At the r2SCAN+rVV10 with HSE06 band edges level, tetragonal GeO2(100)/As2SO6(001) shows a valence band step from As2SO6 to GeO2 of -1.43 eV and a conduction band step from As2SO6 to GeO2 of -3.40 eV. At the r2SCAN+rVV10 with HSE06 band edges level, AlP(110)/Si3Ge(112) [diamond structure (110)] (remark: not checked against measurements) shows a valence band step from Si3Ge to AlP of -1.42 eV and a conduction band step from Si3Ge to AlP of 0.02 eV. According to r2SCAN+rVV10 with HSE06 band edges, LaCuOSe(100)/OsAl2(110) has a valence band step from OsAl2 to LaCuOSe of -0.76 eV and a conduction band step from OsAl2 to LaCuOSe of 0.83 eV. At the r2SCAN+rVV10 with HSE06 band edges level, I4/mmm Sr4P2O(001) on Fm-3m CaO(100) shows a valence band step from CaO to Sr4P2O of 2.49 eV and a conduction band step from CaO to Sr4P2O of -0.91 eV.